Simulation summary

K3InF6 (Pn-3) by r2SCAN -> net moment 0.00 μB/atom
LiZn2GaS4 (Pmn21) by r2SCAN+rVV10 -> energy of formation -1.08 eV/atom